crystal	space group	case	functional	result	expt.
NiZnLa2S5	Pbcm	-	r2SCAN+rVV10	largest atomic moment 1.20 μB; magnetisation 0.00 T; lead of parallel spins over the best other order -198 meV per magnetic atom	-
VSI	Pnma	-	r2SCAN+rVV10	density 4.54 g/cm³; energy above competing phases 32 meV/atom; cohesive energy 4.13 eV/atom	-
V2MnS3	R-3c	-	r2SCAN meta-GGA	largest atomic moment 4.16 μB; magnetisation 0.00 T; lead of parallel spins over the best other order -257 meV per magnetic atom	-
Y2Ti2Si3	P21/c	-	r2SCAN meta-GGA	formation energy -0.81 eV/atom	-
CrNi2Ga2	C2/m	-	r2SCAN meta-GGA	density 7.63 g/cm³; energy above competing phases 26 meV/atom; cohesive energy 3.99 eV/atom; states at Fermi level 0.34 per eV per atom	-
MgB2O4 (magnesium metaborate)	I-4	-	G0W0 with the Bethe-Salpeter equation (from r2SCAN)	energy of the lowest direct exciton by G0W0 and the Bethe-Salpeter equation 9.84 eV; theoretical binding energy of the exciton that the optical gap counts 0.66 eV	-
Sn2ZnCdSb4	P3m1	-	r2SCAN+rVV10	theoretical band gap 0.00 eV	-
KV6Se8	P1	-	r2SCAN+rVV10	volume 20.1 Å³/atom	-
TiAl2MgO6	P1	-	r2SCAN meta-GGA	formation energy -3.24 eV/atom	-
Co3CuO4	C2/m	-	r2SCAN+U	magnetisation 0.30 T; lead of parallel spins over the best other order -30 meV per magnetic atom	-
Li3FeN2	Ia-3	-	r2SCAN meta-GGA	net magnetic moment 0.00 μB/atom	-
Mo2NiN3	P-31m	-	r2SCAN meta-GGA	theoretical band gap 0.00 eV	-
Ga2LiAsS2	I-4m2	-	HSE06 hybrid DFT	theoretical least direct gap 2.02 eV	-
Li6FeCrC2O14P2	Pm	-	r2SCAN+U	net magnetic moment 0.00 μB/atom	-
Sn7InV14Nb10H2	Cmmm	-	r2SCAN meta-GGA	formation energy -0.14 eV/atom	-
MgAlSb	P3m1	-	PET-MAD, harmonic, on a structure that the potential relaxed and DFT didn't	lowest optical phonon at Γ (negative if imaginary) by a learned potential -10 cm⁻¹; highest phonon at Γ without the LO shift by a learned potential 377 cm⁻¹; lowest phonon among the waves that double the cell (negative if imaginary) by a learned potential -95 cm⁻¹; most imaginary phonon (negative, or 0 if there is none) by a learned potential -95 cm⁻¹; top of the phonon spectrum by a learned potential 389 cm⁻¹	-
Al2GaScO6	R3	-	r2SCAN meta-GGA	theoretical least direct gap 5.46 eV	-
rock-salt barium telluride	Fm-3m	-	r2SCAN meta-GGA	theoretical least direct gap 2.36 eV	-
Sc2Te3 (scandium(III) telluride)	R-3c	-	r2SCAN meta-GGA	density 5.14 g/cm³; energy above competing phases 36 meV/atom; cohesive energy 4.38 eV/atom	Sc2Te3 (phase not stated): density 5.29 g/cm³, cohesive energy 4.38 eV per atom (heats of formation)
Ga4LiGeSb3	P-42m	-	r2SCAN+D4	volume 24.7 Å³/atom	-
AlBO3 (aluminum orthoborate)	C2/c	-	DD-r2SCANH	excess of the least direct gap over the band gap by DD-r2SCANH 0.24 eV	-
BiY2SrSe6	P21/c	-	r2SCAN meta-GGA	density 5.85 g/cm³; energy above competing phases 62 meV/atom; cohesive energy 4.39 eV/atom	-
Tl3In2O10H5	Pmn21	(0 1 0) face	r2SCAN+rVV10	ionization energy 5.75 eV	-
Al2MgSiN4	Pc	(2 1 0) face	r2SCAN meta-GGA	surface energy 2.22 J/m2	-